Simulation summary

Within DD-r²SCANH, HfZrO4 in I-4m2 (at 10 GPa) is found to have a calculated bandgap of 6.74 eV.
Within r²SCAN+rVV10, boron nitride in Fmm2 (at 2 GPa) is found to have a calculated bandgap of 3.61 eV. Measurements on BN (phase not stated) at ambient pressure find a band gap of 6.4 eV (300 K, indirect).
Within mBEEF, calcium chromate in I41/amd is found to have a calculated bandgap of 2.45 eV.
quicklime in P63/mmc (+1.5% biaxial strain in the (0001) plane) was studied in HISS, where its calculated bandgap equals 5.53 eV. Measurements on unstrained CaO (Fm-3m) find a band gap of 6.9 eV (direct, optical).
Ag2CdGeS3Se in Cm was studied in HSE12s, where its calculated bandgap equals 1.57 eV.
Within DFT (PBEsol), HfI6Li2 in R-3 is found to have a calculated bandgap of 2.04 eV.
CaAgCl3 in P-31m was studied in HSE06 hybrid DFT, where its calculated bandgap equals 4.85 eV.
Within GW (G₀W₀@r²SCAN), cadmium metaarsenate in P-31m (on the lattice of MgAs2O6) is found to have a calculated bandgap of 5.40 eV.
Al2GaInN4 in R-3m (-2% uniaxial strain along [0001]) was studied in DFT (PBEsol), where its calculated bandgap equals 2.07 eV.
Within HISS, Ba2ClCuO2 in R-3m is found to have a calculated bandgap of 4.49 eV.
Within r²SCAN+rVV10, CuIn3P2Se2 in P-4m2 is found to have a calculated bandgap of 0.21 eV.
Ca2O4Pt in Imma was studied in DFT-LDA, where its calculated bandgap equals 0.91 eV.
PtAgGa6 in P-6m2 was studied in r2SCAN meta-GGA (remark: doubtful: it relaxed to a cell whose proportions differ from the given one's by over 8%), where its calculated bandgap equals 0.00 eV.
Within HSE06 hybrid DFT, Hg3STe2 in Imm2 (on the lattice of Cd3STe2) is found to have a calculated bandgap of 0.00 eV.
Within HSE06+D3(BJ), Ta2SnVS8 in Pmm2 is found to have a calculated bandgap of 0.00 eV.
Within HSE06 hybrid DFT, HgMg2SSe2 in P3m1 is found to have a calculated bandgap of 1.51 eV.
PdPt3S4 in Fmmm was studied in HSE06 hybrid DFT, where its calculated bandgap equals 1.27 eV.
CdCuGaS3 in Cm (+1.5% biaxial strain in the (001) plane) was studied in HSE06 hybrid DFT, where its calculated bandgap equals 1.38 eV.
Within r2SCAN meta-GGA, GdIrSi3 in I4mm is found to have a calculated bandgap of 0.00 eV.
Within rev-vdW-DF2, CdIn2SeTe3 in P1 is found to have a calculated bandgap of 0.77 eV.
Within M06-SX, YScO4 in Cm is found to have a calculated bandgap of 5.88 eV.
Hf5Sc in P-62m was studied in HSE03, where its calculated bandgap equals 0.00 eV.
Within PBEsol+DMFT, Ir3Ru in P-6m2 is found to have a calculated bandgap of 0.00 eV.
BeZn3S4 in P-43m was studied in GW (G₀W₀@HSE06), where its calculated bandgap equals 4.53 eV.
GeHfO8Zr2 in Cmm2 was studied in evGW0@r²SCAN, where its calculated bandgap equals 4.37 eV.
Within HSEsol, Cd2MgS5Zn2 in Imm2 (-1% biaxial strain in the (001) plane) is found to have a calculated bandgap of 2.71 eV.
Within DFT (PBEsol), Y3NiAl4 in Im-3m is found to have a calculated bandgap of 0.00 eV.
Within HSE06 hybrid DFT, InGaAl4P2As4 in Cm is found to have a calculated bandgap of 2.16 eV.
Within DFT (PBEsol), MoNbV6 in Amm2 is found to have a calculated bandgap of 0.00 eV.
Within HSE06 hybrid DFT, BrCl2Cs2Cu2I in Amm2 is found to have a calculated bandgap of 3.38 eV.
AlAsBi4Ga4 in R3m was studied in HSEsol, where its calculated bandgap equals 0.00 eV.
Within DFT-LDA, B2NP in P-4m2 (at 6 GPa) is found to have a calculated bandgap of 1.08 eV.